{"compound": "BaInGaF6", "space_group": "P3m1", "system": "(11-22) surface, ending in half a plane of F over InF, from the bulk band edges", "method": "HSE06", "electron affinity [eV]": 1.21}
{"compound": "K₄Mo₂O₆S₂·3H₂O (0 0 1) surface", "space_group": "C2/c", "system": "terminated by OH over K, from the bulk band edges", "method": "HSE06", "electron affinity [eV]": 2.32}
{"compound": "Zr₃Y₄O₁₂ (2 1 3̄) surface", "space_group": "P1̄", "system": "terminated by Y₂ZrO₆ over Zr, from the bulk band edges", "method": "HSE06", "electron affinity [eV]": 0.70}
{"compound": "Mn2CrSbO6", "space_group": "P21/c", "system": "(010) surface, ending in 2 O over MnO, from the bulk band edges", "method": "r2SCAN+U", "electron affinity [eV]": 3.18}